{"formula": "wurtzite GaN", "sg": "P63mc", "case": "Mg on Ga's site next to interstitial F, charge 0, atom: F with 1 N at 1.51 Å and 1 Mg at 1.86 Å, part of the defect", "xc": "r2SCAN meta-GGA", "Bader charge of F (ground state) [e]": -0.54}
{"formula": "rutile SnO2", "sg": "P42/mnm", "case": "Nb on Sn's site next to a vacancy of Sn, charge -2, spin 1/2, about C1 symmetry, nucleus: Sn with 6 O at 2.02 to 2.07 Å, 2.06 Å from the atom with the most spin", "xc": "PBEsol on HSE06 geometries", "remark": "the isotropic part lacks core polarization", "isotropic ¹¹⁹Sn hyperfine coupling a [MHz]": 256, "axial ¹¹⁹Sn hyperfine coupling b (A∥ = a + 2b) [MHz]": 3.70}
{"formula": "am-HfO2 with a surface OH concentration of 6.7 per nm²", "case": "Cl atom (bonded to W; accepting an H bond from O; one of 5 alike) of intact adsorbed WCl6, coverage 0.84 per nm²", "xc": "r2SCAN ΔSCF on r2SCAN+rVV10 geometries", "remark": "its lab check passed, but had no case like this; one small patch, and a learned potential made the glass; at best metastable, as a reacted form is lower; a bond of the surface opens", "core-level Cl 2p3/2 binding energy (from the vacuum level of the adsorbate-free surface, calibrated to one measured line) [eV]": 202.65}
{"formula": "polar orthorhombic (Pca21) ZrO2 with Y on 3.12% of the cation sites and V on 3.12% of the cation sites", "case": "stress-free, one quasi-random Zr30YVO64 cell, lowest unconstrained path found for polarization reversal in 32 formula units", "xc": "r2SCAN+rVV10", "remark": "not checked against measurements", "switching barrier [meV per formula unit]": 17.0}
{"formula": "gas-phase addition W((CH3)3CN)2(N(CH3)2)2 + SiH2Cl2 → W(SiH2ClNC(CH3)3)((CH3)3CN)(N(CH3)2)2Cl", "xc": "PBE0-D3(BJ)//ωB97X-D3(BJ)", "remark": "not checked against measurements", "activation enthalpy at 298 K (from separated reactants, singlet path) [kJ/mol]": 22.1}
{"formula": "amorphous InGaZn4O7 capped with amorphous HfO2", "case": "O atom (bonded to 2 Zn at 1.92 to 2.12 Å and 1 In at 2.12 Å; 5.1 Å from the defect's centre; 2.5 Å into the amorphous InGaZn4O7 from the interface) at N on O's site with added H (charge 0; 6.8 Å into the amorphous InGaZn4O7 from the interface) in a stack", "xc": "PBEsol ΔSCF on HSE06 geometries", "remark": "atoms' shifts narrowly missed their lab check; one small model of the interface", "core-level O 1s binding-energy shift (relative to the mean line inside the amorphous InGaZn4O7 without the defect) [eV]": -0.42, "initial-state part of the O 1s shift (relative to the mean line inside the amorphous InGaZn4O7 without the defect) [eV]": -0.30, "final-state (screening) part of the O 1s shift (relative to the mean line inside the amorphous InGaZn4O7 without the defect) [eV]": -0.12}
{"formula": "AlClI adsorbed on Al-terminated Ni2Al3(10-11)", "xc": "rev-vdW-DF2", "remark": "this method missed its lab check", "formation energy (against Al(s), HCl(g), HI(g) and H2(g)) [eV]": -3.50}
{"formula": "3C-SiC (F-43m) with Tl on 1.56% of the C sites (7.6×10²⁰ cm⁻³)", "case": "periodic array of neutral dopants, at the undoped r2SCAN lattice, no spin-orbit coupling", "xc": "TASK on r2SCAN geometries", "remark": "not checked against measurements", "band velocity relative to the undoped band's (corrected for the array's band folding, valence band, at the level that one hole per dopant would reach)": 0.88, "spectral weight kept by the unfolded band (valence band, at the level that one hole per dopant would reach) [%]": 82, "share of the band on Tl (valence band, at the level that one hole per dopant would reach) [%]": 0.5, "share of the band on the replaced atom before doping (valence band, at the level that one hole per dopant would reach) [%]": 1.1}
{"formula": "CH2CCHC(ads) → CHCCHC(ads) + H(ads) on the Rh(100) surface", "xc": "harmonic transition-state theory on RPBE//rev-vdW-DF2", "log10 of the forward rate constant in s⁻¹ (200 °C)": 10.9, "log10 of the forward rate constant in s⁻¹ (300 °C)": 11.2, "log10 of the forward rate constant in s⁻¹ (400 °C)": 11.5, "log10 of the backward rate constant in s⁻¹ (300 °C, per site at unit coverages)": 7.2}
{"formula": "TiN(111)/o-Hf0.5Zr0.5O2/TiN(111) capacitor", "case": "Ti atom (bonded to 2 O at 1.97 to 2.16 Å, 2 N at 1.99 to 2.05 Å and 1 F at 2.22 Å; bonded to the added F; in the electrode's outer plane that the polarization points towards) at F on O's site (1.1 Å outside the electrode's outer plane that the polarization points towards) in a stack", "xc": "LAK ΔSCF on r2SCAN geometries", "remark": "atoms' shifts narrowly missed their lab check; one small model of the interface; includes a wider rearrangement of the stack; atoms move off their sites; the stack's own moments are left out", "core-level Ti 2p binding-energy shift (relative to the same atom without the defect) [eV]": -0.38}
{"formula": "A-La2O3", "case": "H interstitial defect next to Al replacing La, charge +1, C1 but nearly Cs symmetry, local vibrational mode: the highest of 7, mainly a stretch of O-H", "xc": "r2SCAN meta-GGA", "share of the mode's kinetic energy (on the defect's H)": 0.94, "share of the mode's kinetic energy (on an O 0.97 Å from the defect's H)": 0.06, "angle of the motion from the c axis (for the defect's H) [degrees]": 46}
{"formula": "a C vacancy near the interface of SiO2 on 4H-SiC(11-20)", "case": "6.9 Å into the 4H-SiC from interface 1, at a site bonded to 4 Si", "xc": "r2SCAN meta-GGA", "remark": "one site in one model; the same calculation in HSE06 missed its lab check", "effective correlation energy U (charge +1) [eV]": 0.20, "effective correlation energy U (charge 0) [eV]": 1.00, "effective correlation energy U (charge -1) [eV]": -0.03}
{"formula": "S on Si's site near the interface of pseudomorphic Si0.75Ge0.25 on Si(001)", "case": "2.1 Å into the Si from interface 1, at a site bonded to 4 Si", "xc": "r2SCAN meta-GGA", "remark": "one site in one model; the same calculation in HSE06 missed its lab check", "effective correlation energy U (charge +1) [eV]": 0.42}
{"formula": "short-circuited HfN(111)/wz-Al0.75Y0.25N(0001)/HfN(111) heterostructure with each electrode terminated by its Hf plane", "case": "8 cation planes thick, ordered alloy with zigzag chains of the rarer cation, rock-salt HfN strained to fit the film, abrupt single-domain model", "xc": "PBEsol on r2SCAN+rVV10 geometries", "remark": "the same calculation in r2SCAN+rVV10 missed its lab check; includes any change in the interface's bonding", "change in the electron barrier on polarization switching (pointing away from the electrode minus toward it) [eV]": -0.47}
{"formula": "gas-phase dissociative electron attachment e⁻ + Co(CO)(NO)(py) → Co(NO)(py)⁻ (rearranged) + CO", "case": "py: pyridine", "xc": "r2SCAN-D4//ωB97X-D3(BJ)", "remark": "not checked against measurements", "thermochemical threshold energy at 0 K [eV]": 0.79}
{"formula": "m-ZrO2", "case": "Pb replacing Zr, charge +1, spin 1/2, about C1 symmetry, nucleus: Zr with 7 O at 2.06 to 2.28 Å, 2.13 Å from the atom with the most spin", "xc": "DD-PBE0 on HSE06 geometries", "remark": "the isotropic part lacks core polarization", "axial ⁹¹Zr hyperfine coupling b (A∥ = a + 2b) [MHz]": 0.40}
{"formula": "AlN(0001) with 75% NH2 and 25% NH3 on the top-layer Al sites", "case": "F atom (no bond to the surface; accepting 3 H bonds from N) of reacted hexafluorobutadiene (split into C4HF5 (with H from the slab, on N) and F (with no bond to the surface)), coverage 1.00 per nm²", "xc": "HSE06 ΔSCF on r2SCAN+rVV10 geometries", "remark": "not checked against measurements; the slab has an unscreened polarization field; other products may be lower", "core-level F 1s binding-energy shift (relative to F bonded to C in gaseous C4F6, F-C 1.35 Å) [eV]": -7.61}
{"formula": "formation of Zr(N(CH3)2)Cl3 and Al(N(CH3)2)2Cl from ZrCl4 and Al(N(CH3)2)3 via gas-phase ligand exchange", "xc": "ωB97M-V//ωB97X-D3(BJ)", "remark": "not checked against measurements", "reaction enthalpy at 298 K [kJ/mol]": -23.8, "Gibbs energy of reaction at 100 °C and 1 bar [kJ/mol]": -36.9, "Gibbs energy of reaction at 200 °C and 1 bar [kJ/mol]": -40.2, "Gibbs energy of reaction at 300 °C and 1 bar [kJ/mol]": -43.4, "Gibbs energy of reaction at 400 °C and 1 bar [kJ/mol]": -46.6}
{"formula": "HfO2/GaN(0001) interface with a nearby oxygen vacancy", "case": "0.8 Å into the amorphous HfO2 from interface 1, the Ga face, (0001), of GaN against HfO2", "xc": "TASK", "remark": "one site in one model; one charge is only metastable; the glass itself may hold the carrier; includes a wider rearrangement of the stack; the same calculation in HSE06 missed its lab check", "transition level above valence band of GaN (0/-1) [eV]": 3.90, "transition level above valence band of GaN (0/-2) [eV]": 3.97}
{"formula": "the reaction 13/2 [Al(N(CH3)2)3]2(g) + 12 Ti(CH3)Cl3(g) → Ti3Al(s) + 12 Al(N(CH3)2)2(CH3)(g) + 9 TiCl4(g) + 15 CH3NCH2(g) + 15/2 H2(g)", "xc": "rev-vdW-DF2", "remark": "this method missed its lab check, putting depositions too far uphill", "electronic reaction energy [eV]": 32.02, "reaction free energy with each gas at 1 bar (200 °C) [eV]": 9.43, "reaction free energy with each gas at 1 bar (300 °C) [eV]": 5.33, "reaction free energy with each gas at 1 bar (400 °C) [eV]": 1.25}
{"formula": "a-Ga-Zn-O (cation ratio Ga:Zn = 1:5)", "case": "Zn atom (bonded to 4 O; to 5 O without the defect; 2.44 Å from the defect) at an O vacancy (charge +2; the missing O was bonded to 1 Ga and 3 Zn; nearest metals Zn at 2.0 Å, Zn at 2.4 Å, Zn at 2.6 Å, Ga at 2.6 Å and Zn at 3.0 Å)", "xc": "r2SCAN meta-GGA", "remark": "not checked against measurements; a learned potential made the glass; without the cell's charged background, about 0.2 eV higher per unit of positive charge; with the core hole its sign may differ", "initial-state Zn 1s binding-energy shift (relative to its element's mean in the defect-free film) [eV]": 0.02, "initial-state Zn 1s binding-energy shift (relative to the same atom without the defect) [eV]": 0.21}
{"formula": "acid hydrolysis of the Si-O bond in SiF3-OB(OH)2 (a borosilicate glass cluster model) with H3O⁺ in aqueous solution", "case": "3 further explicit waters, etchant at 1 mol/L, associative path", "xc": "r2SCAN-D4/SMD//B3LYP-D4", "remark": "this method missed its lab check; probably too high, as the hydronium must stay beside the bond", "Gibbs energy of the fourth transition state relative to the separated reactants (Si-O breaks, 25 °C) [kJ/mol]": 54.5}
{"formula": "amorphous InGaZnO4 with a low mass density of 5.24 g cm⁻³", "case": "O vacancy with one H 4.1 Å away (charge 0; as H on metal; the missing O was bonded to 2 In and 1 Zn; the metals nearest to the vacant site are In at 1.8 Å, In at 1.9 Å, Zn at 2.2 Å, Zn at 2.5 Å and In at 3.5 Å)", "xc": "LAK on r2SCAN geometries", "remark": "not checked against measurements; a learned potential made the glass; this form is never the stable one in HSE06", "standard deviation of the whole ESR pattern from In, Ga and H hyperfine splittings [mT]": 285.2, "standard deviation of the whole ESR pattern from In, Ga and H hyperfine splittings (without the nucleus that adds most) [mT]": 56.8, "participation ratio of the spin (as a share of a cell of about 170 atoms)": 0.053}
{"formula": "pristine (10-10) surface of wurtzite ZnO", "case": "ordered monolayer of the thiol C7H8S (R-SH → RS* + H*, R = benzyl, H* on a surface anion), 2.39 molecules per nm², 2 per cell", "xc": "rev-vdW-DF2", "mean number of bonds to the surface [per molecule]": 2, "mean bond length from the molecule's S to the surface's Zn [Å]": 2.41}
{"formula": "Zn2SnO4 (P4122) doped with Hf on 3.12% of the Zn sites (7.7×10²⁰ cm⁻³)", "case": "periodic array of neutral dopants, site beside 6 O, at the undoped r2SCAN lattice, no spin-orbit coupling", "xc": "r2SCAN meta-GGA", "remark": "the same calculation in HSE06 missed its lab check", "rise of the absorption edge (undoped host with as many electrons in rigid bands) [eV]": 1.375, "optical effective mass (undoped host with as many electrons in rigid bands) [m_e]": 0.471, "unscreened plasma energy (undoped host with as many electrons in rigid bands) [eV]": 2.13}
{"formula": "interstitial O in amorphous Ga-Zn oxide (Ga:Zn = 2:1)", "case": "mean over sites", "xc": "DD-PBE0 + transition-state theory with r2SCAN prefactors", "remark": "a learned potential made the glass; not checked against measurements; it may sooner change its charge at most sites; a lower hop is often missed", "log10 of the lowest-barrier hop's rate per second (charge 0, the O-O bond passes to another pair of O, at 100 °C)": -7.4, "log10 of the lowest-barrier hop's rate per second (charge 0, the O-O bond passes to another pair of O, at 250 °C)": -1.6, "log10 of the lowest-barrier hop's rate per second (charge 0, the O-O bond passes to another pair of O, at 400 °C)": 1.7}
{"formula": "wurtzite BeO", "sg": "P63mc", "case": "interstitial As, charge +3, no free-carrier scattering, 1e20 defects/cm³, 300 K, relaxation-time approximation", "xc": "r2SCAN + T-matrix and Boltzmann transport", "remark": "this method missed its lab check on dopants that give free carriers; the defect's scattering is probably a little low", "phonon frequency (below which 50% of the heat is carried) [THz]": 8.4, "phonon mean free path (below which 50% of the heat is carried) [nm]": 23}
{"formula": "cubic BAs", "case": "Ti replacing B, in its lowest form at each charge", "xc": "r2SCAN meta-GGA", "remark": "not checked against measurements", "lowest principal value of the elastic dipole (positive if it expands the crystal) (charge +1, Fermi level at the valence band top) [eV]": -1.2, "middle principal value of the elastic dipole (positive if it expands the crystal) (charge +1, Fermi level at the valence band top) [eV]": 20.1, "highest principal value of the elastic dipole (positive if it expands the crystal) (charge +1, Fermi level at the valence band top) [eV]": 20.1}
{"formula": "shorted capacitor of wurtzite Al0.67Sc0.33N (0001) on Pt(111) and under Ti(0001)", "case": "8 cation planes thick, ordered alloy with zigzag chains of the rarer cation, fcc Pt and hcp Ti strained to fit the film, single domain, polarized toward the top interface, planes counted from the interface that the polarization points away from", "xc": "r2SCAN+rVV10", "remark": "not checked against measurements; an electrode reconstructed; an interface reacted", "mean cation Bader charge in cation plane 7 [e]": 2.06, "mean cation Bader charge in cation plane 8 [e]": 0.02}
{"formula": "O vacancy close to the interface of a HfO2/SiO2 gate stack on Si0.5Ge0.5(001) biaxially strained to match Si", "case": "0.3 Å into the Si0.5Ge0.5 from interface 1, the upper (001) face of Si0.5Ge0.5 against SiO2, total charge 0, reaction: Si-Si + HF → Si-F + H-Si", "xc": "HSE06 hybrid DFT", "remark": "one path at one site in one model; an end point may not be fully relaxed; not checked against measurements", "reaction energy (final less initial state) [eV]": -0.68}
{"formula": "a-In-Zn-O (cation ratio In:Zn = 2:1)", "case": "Zn atom (bonded to 5 O; to 4 O without the defect; 2.84 Å from the defect) at interstitial H (charge -1; as a hydroxyl; nearest metals Zn at 2.4 Å, In at 2.5 Å, Zn at 2.8 Å, Zn at 2.8 Å and Zn at 2.9 Å)", "xc": "r2SCAN meta-GGA", "remark": "not checked against measurements; a learned potential made the glass; it may ionize in a larger cell; metals trap two of the electrons, and in HSE06 such forms are almost never as stable as charge +1; includes a lasting rearrangement of the glass; without the cell's charged background, about 0.2 eV higher per unit of positive charge; with the core hole its sign may differ", "initial-state Zn 1s binding-energy shift (relative to its element's mean in the defect-free film) [eV]": -0.38, "initial-state Zn 1s binding-energy shift (relative to the same atom without the defect) [eV]": -0.46}
{"formula": "bilayer of MoSiGeN4 (N-Si-N-Mo-N-Ge-N from the bottom) on MoSiGeN4 (N-Ge-N-Mo-N-Si-N from the bottom) midway between AbBcBbA BcCaCcB and AbBcBbA CaAbAaC stacking", "case": "sites lettered from the bottom, anions in capitals", "xc": "r2SCAN+rVV10", "remark": "not checked against measurements", "energy relative to AbBcBbA BcCaCcB stacking [meV per unit cell]": 14.34, "interlayer spacing between the facing atomic planes [Å]": 3.060}